DFT results

When the oxygen vacancy (V_O) close to the interface of gallium-terminated GaAs(001) with Al<sub>2</sub>O<sub>3</sub> (4.7 Å into the amorphous Al2O3 from interface 2, the lower cation-terminated (001) face of GaAs against Al2O3, at a site bonded to 4 Al) is calculated with TASK (remark: one site in one model; a metastable level in HSE06; the same calculation in HSE06 missed its lab check), the E(+1/0) − E<sub>V</sub>, with E<sub>V</sub> of GaAs is 0.65 eV.